Calculated properties

HfTiS6, sheet, +1% biaxial strain in its plane; hybrid DFT (HSE06); computed direct band gap 1.540 eV
rock-salt scandium monobismuthide (Fm-3m); SevenNet-0 (machine-learned potential); compression modulus 53 GPa
AgCu2In (F-43m); DFT-LDA; DOS within ~0.2 eV of E_F 0.261 states/eV per atom; ⟨v_F⟩ 13.02 10⁵ m/s
Al3Si6N11 (P4bm); PET-OMAD-S (machine-learned potential) (remark: without LO-TO splitting); highest Γ-point phonon frequency 1288 cm^-1
Cs2GeI6 (Fm-3m), -3.6% uniaxial strain along [110]; SevenNet-0 (machine-learned potential); E_strained − E_unstrained 1.578 meV/atom; uniaxial stress (tension positive) -0.337 GPa
Sr2VSnS6 (P-3m1); DFT (PBEsol); cell volume per atom 22.1 A^3/atom
ZrSi4C5 (P3m1); HSE06@PBE; computed E_g 1.87 eV
LaLiO2 (C2/m); DFT (PBEsol) (remark: doubtful); directionally averaged hole effective mass (harmonic mean) 1.491 m_e